First-principles data

Task: estimate the OFR2 result for C11b MoGe2 (uniaxial ε_[001] = +1.6%, ε⊥ = 0).
Answer: average DOS within approximately ±0.2 eV of the Fermi level 0.239 states/eV per atom, mean Fermi velocity ⟨vF⟩ 3.880 10⁵ m/s, E_strain 4.005 meV per atom and tension-positive uniaxial stress 5.159 GPa

Task: estimate the vdW-DF3-opt1 result for orthorhombic Zr3SiSe (space group Cmcm, orthorhombic) ((001) in-plane biaxial strain of +0.8%).
Answer: average DOS within approximately ±0.2 eV of the Fermi level 0.623 states/eV per atom, E_strain 1.370 meV per atom and average in-plane stress (tensile positive) 1.264 GPa

Q: What does HSE12s give for wolframite InTaO4 (space group P2/c, monoclinic) ((001) in-plane biaxial strain of -1%)?
A: The theoretical smallest direct gap is 5.958 eV, the E_strain is 2.460 meV per atom and the average in-plane stress (tensile positive) is -3.359 GPa.

Q: What does MACE-MPA-0 (machine-learned potential) give for tetragonal CaSeO4 (space group I-4, tetragonal) (remark: doubtful: it relaxed to a cell whose proportions differ from the given one's by over 8%; without LO-TO splitting)?
A: The top zone-centre optical mode is 824 cm⁻¹.

Task: estimate the DFT (PBEsol) result for tetragonal TiZnBi (space group I4/mmm, tetragonal) (sheared by +1.8% between the [110] and [001] axes).
Answer: lowest zone-center optical phonon frequency (negative if imaginary) 66.44 cm⁻¹

Q: What does HSE06+D3(BJ) give for trigonal GeBiSe3 (space group P-31m, trigonal)?
A: The theoretical VBM–CBM gap is 0.96 eV.

Task: estimate the rVV10 result for orthorhombic TiIr2 (space group Cmmm, orthorhombic).
Answer: theoretical VBM–CBM gap 0.00 eV

Task: estimate the DFT-LDA result for monoclinic YAl2GaN4 (space group Pm, monoclinic).
Answer: electron effective mass m* 0.27 m₀

Task: estimate the DFT (r2SCAN) result for tetragonal In2BiP (space group P-4m2, tetragonal).
Answer: direction-averaged lattice contribution to the thermal conductivity at 300 K 6.288 W m⁻¹ K⁻¹, phonon thermal conductivity perpendicular to the c-axis at 300 K 6.779 W m⁻¹ K⁻¹, lattice thermal conductivity parallel to c (300 K) 5.306 W m⁻¹ K⁻¹ and mean phonon thermal conductivity κph at 300 K, excluding phonon-isotope scattering 6.294 W m⁻¹ K⁻¹

In experiments on unstrained MnNiO3 (ilmenite, R-3), the saturation moment per atom is 0.14 μB (approximate, per formula unit).
Task: estimate the r2SCAN+rVV10 result for ilmenite-type MnNiO3 ((0001) in-plane biaxial strain of -1%).
Answer: total magnetic moment per atom 0.20 μB/atom

Task: estimate the r2SCAN+D3(BJ)-ATM result for NaAl2BiO6 (space group R3) (on the lattice of NaTi2BiO6) (remark: doubtful).
Answer: direction-averaged optical dielectric constant 4.873 and n∞ (orientational average) 2.208

Task: estimate the PET-OMat-S (machine-learned potential) result for tetragonal TiRhAg2 (space group I4/mmm, tetragonal) (pressure: 1.5 GPa).
Answer: cell volume per atom 15.8 Å³/atom

Q: What does hybrid DFT (HSE06) give for cubic MnCu4In (space group F-43m, cubic)?
A: The total magnetic moment per atom is 0.75 μB/atom.

Q: What does hybrid DFT (HSE06) give for cubic ScPdCdZn (space group F-43m, cubic)?
A: The elastic stiffness constant C44 is 41.85 GPa and the ν_VRH is 0.397.

Task: estimate the DFT (r2SCAN) result for monoclinic Cs5K3S2Se2 (space group Cm, monoclinic) ([100] axis strained uniaxially by -2.4%).
Answer: lowest zone-center optical phonon frequency (negative if imaginary) 31.92 cm⁻¹, direction-averaged optical dielectric constant 3.219 and n∞ (orientational average) 1.794

Task: estimate the DFT (PBEsol) result for orthorhombic Sc4Sb3Se (space group Cmmm, orthorhombic).
Answer: cell volume per atom 23.3 Å³/atom

Task: estimate the DFT (r2SCAN) result for tetragonal Rb2CaCl2I2 (space group I4/mmm, tetragonal) (pressure: 3 GPa).
Answer: cell volume per atom 33.8 Å³/atom

Task: estimate the DFT (PBEsol) result for monoclinic InAl2GaAsBi3 (space group Pm, monoclinic) (pressure: 3 GPa) (remark: without LO-TO splitting).
Answer: top zone-centre optical mode 330 cm⁻¹

As measured, ZnO (P63mc) has a band gap of 3.3 eV (hexagonal).
Task: estimate the TASK result for B4 ZnO.
Answer: theoretical VBM–CBM gap 2.04 eV

Q: What does DFT (r2SCAN) give for tetragonal SnPb5SiC (space group I-4, tetragonal)?
A: The density ρ is 7.948 g/cm3, the mean nearest-neighbour (NN) spacing is 2.547 Å, the unit-cell edge length a is 6.370 Å, the unit-cell edge length c is 12.30 Å, the mean interatomic distance between silicon and its 4 nearest neighbouring atoms is 2.710 Å and the mean interatomic distance between carbon and its 4 nearest neighbouring atoms is 2.346 Å.

Q: What does DFT (PBEsol) give for tetragonal Cu2ZnHfSe4 (space group I-4, tetragonal)?
A: The elastic stiffness constant C13 is 62.86 GPa, the elastic stiffness constant C33 is 89.46 GPa, the elastic stiffness constant C44 is 18.52 GPa, the ν_VRH is 0.395, the vL (polycrystal) is 3.793 km s⁻¹ and the vt (polycrystal) is 1.582 km s⁻¹.

Q: What does r2SCAN-L give for Cs3AgTe (space group P63/m) (-1.5% uniaxial strain along [0001])?
A: The tension-positive uniaxial stress is -0.368 GPa.

Q: What does vdW-DF give for monoclinic AgAuSe2 (space group C2/m, monoclinic) (remark: doubtful: it relaxed to a cell whose proportions differ from the given one's by over 8%; without LO-TO splitting)?
A: The top zone-centre optical mode is 199 cm⁻¹.

Task: estimate the DFT (r2SCAN) result for Sr2Mn2OSe2F2 (space group I4/mmm) (at 12 GPa).
Answer: lowest zone-center optical phonon frequency (negative if imaginary) 102.3 cm⁻¹

Task: estimate the LDA+U result for AlNbO4 (space group F-43m) (remark: doubtful).
Answer: electron effective mass m* 2.16 m₀

Task: estimate the MS-PBEl result for LaIr2SiAs (space group I4mm).
Answer: average DOS within approximately ±0.2 eV of the Fermi level 0.351 states/eV per atom

Q: What does MEAM (force field) give for tetragonal CoNi5 (space group P4/mmm, tetragonal) ([110] axis strained uniaxially by +0.8%)?
A: The E_strain is 0.354 meV per atom and the tension-positive uniaxial stress is 1.301 GPa.

Task: estimate the HLE17 result for Sr2CaS3 (space group P-3m1).
Answer: theoretical VBM–CBM gap 3.36 eV

Q: What does hybrid DFT (HSE06) give for Na6S2Se (space group I4/mmm) (remark: doubtful)?
A: The harmonic average of the effective mass of holes over crystal directions is 1.698 m₀.

Q: What does DFT (PBEsol) give for orthorhombic HfTi2ZrO8 (space group Imm2, orthorhombic)?
A: The polycrystalline shear modulus in the Voigt-Reuss-Hill approximation is 100.9 GPa, the E_Hill is 262.4 GPa, the ν_VRH is 0.300, the vL (polycrystal) is 7.689 km s⁻¹ and the vt (polycrystal) is 4.112 km s⁻¹.

Q: What does SevenNet-0 (machine-learned potential) give for orthorhombic Na2PdClBr3 (space group Amm2, orthorhombic)?
A: The enthalpy of formation is -1.18 eV per atom.

Task: estimate the DFT (r2SCAN) result for tetragonal Fr2NaGaClF5 (space group I4mm, tetragonal) (remark: doubtful).
Answer: harmonic average of the effective mass of holes over crystal directions 1.092 m₀